Simulation summary

When Ta(NMe2)5 adsorbed on hydroxylated bixbyite Y2O3(111), with 3.1 bridging OH per nm² (not dissociated, surface concentration 0.52E14 cm-2) is calculated with RPBE-D3//r2SCAN+rVV10 (remark: not checked against measurements), the adsorption energy (negative if bound) is -1.01 eV.

We ran HISS on amorphous gallium zinc oxide (1:5 Ga:Zn) with one O replaced by N (O site with d(O–Ga) = 1.81 Å and d(O–Zn) = 1.86, 1.92 Å in the defect-free cell) (remark: a learned potential made the glass; not checked against measurements, and a related check on crystals missed; a single hole may be bound too weakly; one site in one model; includes a lasting rearrangement of the glass) and found that its effective correlation energy U is 0.37 eV.